Computed values

Task: estimate the r2SCANh result for ordered Ba0.5Ca5.5Si2Se5 (space group P2_1/m, No. 11).
Answer: calculated VBM–CBM gap 1.30 eV

Q: What does G0W0 with spin-orbit coupling give for Hg2Pt3S8 (space group R-3m, No. 166)?
A: The calculated VBM–CBM gap is 1.23 eV.

Task: estimate the DFT-r2SCAN result for CeAg2O3 (space group C2/m, No. 12).
Answer: calculated VBM–CBM gap 1.51 eV

Q: What does r2SCANh give for CuMg2AlSe4 (space group I-42m, No. 121)?
A: The calculated VBM–CBM gap is 2.69 eV.

Q: What does DFT-r2SCAN give for CaRh2Ga2 (space group Fddd, No. 70)?
A: The calculated VBM–CBM gap is 0.00 eV.

Task: estimate the DFT-HSE06 result for CsTiTaO5 (space group Pnma, No. 62).
Answer: calculated VBM–CBM gap 5.05 eV

Task: estimate the DFT-HSE06 result for LiMg5NbO8 (space group Immm, No. 71).
Answer: calculated VBM–CBM gap 5.37 eV

Q: What does DFT-r2SCAN give for Ta20Ir3Ga7 (space group Pm)?
A: The calculated VBM–CBM gap is 0.00 eV.

Task: estimate the DFT-HSE06 result for KNa3Li2Sb2 (space group R-3m).
Answer: calculated VBM–CBM gap 1.76 eV

Q: What does DFT-HSE06 give for BaAg2GeSeS3 (space group Cm)?
A: The calculated VBM–CBM gap is 1.47 eV.

Q: What does DFT-HSE06 give for LaAl3O6 (space group C2/c, No. 15)?
A: The calculated VBM–CBM gap is 5.74 eV.

Q: What does DFT-HSE06 give for LiPb3SiSe4Br3 (space group P-3)?
A: The calculated VBM–CBM gap is 2.87 eV.